DFT-HSE06 gives a N antisite on the B site (N_{B}) in h-BN (at the measured lattice, charge -1, spin 1/2, about Cs symmetry, nucleus: B with 3 N at 1.42 to 1.45 Å, 5.25 Å from the atom with the most spin, mean of 2 alike) (remark: a lower, rearranged state exists; in a test radical the isotropic part was over 25% off the all-electron value) a ¹¹B isotropic HFCC of 0.85 MHz and an axial part b of the boron-11 hyperfine tensor (where A∥ = a + 2b) of 0.24 MHz.
optB88-vdW//rev-vdW-DF2 predicts that the dissociation of adsorbed CH3OH into adsorbed CH3 and adsorbed OH on Mo(321) bearing 1.8 acetylacetonate ligands per nm² (1.67 nm² cell, acac: acetylacetonate) (remark: the same calculation in rev-vdW-DF2 missed its lab check on clean surfaces' barriers; the layer has a lower arrangement that the search missed; the program warned about an electronic state; any barrier to entering the layer is left out) has an energy of the activated complex relative to the reactant in the gas phase of -0.34 eV.